At the RPBE//rev-vdW-DF2 level, the reaction Hf(CH3O)(MeCp)2(CH3)* → Hf(cyclo[C(CH2)CHCHCHCH])(CH3O)(MeCp)(CH3)* + H* on Hf/N-terminated HfN(100) (remark: the reactant is unbound in this method, so this means little) shows an activation energy from the adsorbed reactant of 1.42 eV. According to rev-vdW-DF2, the reaction SiH3N(CH3)2* → N(CH3)2* + SiH3* on Si-terminated CoSi2(111) precovered with 2.7 Me-amd per nm² (1.49 nm² cell, Me-amd: N,N'-dimethylacetamidinate) (remark: this method missed its lab check on clean surfaces' barriers; an adsorbed state may be short-lived; the layer has a lower arrangement that the search missed; the layer rearranges into a higher form than its reference, and a lower one may exist; only an estimate, as no saddle converged) has an activation energy from the adsorbed reactant of 1.14 eV.